HgMgSe2 (Pmn2_1) by r2SCAN meta-GGA => ρ_calc 5.710 g cm⁻³, mean nearest-neighbour (NN) spacing 2.598 angstrom, cell length a 4.305 angstrom, b 8.540 angstrom, lattice parameter c 6.057 angstrom, mean separation ⟨d⟩ between selenium and its 4 closest neighbors 2.627 angstrom
GaRhIrCa2 (C2) by DFT (PBEsol) => Θ_D (elastic) 284.4 K
Ti2Mo2CN (Imm2), (010) surface, 6.3 Å film by r2SCAN meta-GGA => density of states within about 0.2 eV of the Fermi energy 0.825 states/eV per atom
WV2O6 (P42/mnm), Mn substituting for V, 1 in 8 by r2SCAN meta-GGA => density of states within about 0.4 eV of the Fermi energy 0.331 states/eV per atom, spin polarisation near the Fermi level 99.08 %, total magnetization of the cell 18 Bohr magnetons, maximum atom-resolved spin moment 3.898 Bohr magnetons